r2SCAN gives BaAuAl2 (R3m) an interband ε2 (3 eV) of 7.6 and an interband ε2 (5 eV) of 4.9.
r2SCAN gives Ag₂AuLa₆ (P3̄m1, trigonal) an interband ε2 (0.5 eV) of 106, an interband ε2 (0.75 eV) of 49, an interband ε2 (1 eV) of 36, an interband ε2 (1.25 eV) of 28, an interband ε2 (1.5 eV) of 29 and an interband ε2 (2 eV) of 18.
r2SCAN gives La₅Mg (P4/mmm, tetragonal) an interband ε2 (3 eV) of 8.4 and an interband ε2 (5 eV) of 2.8.
r2SCAN predicts that PtGa (P213) has an interband ε2 (3 eV) of 19 and an interband ε2 (5 eV) of 8.1.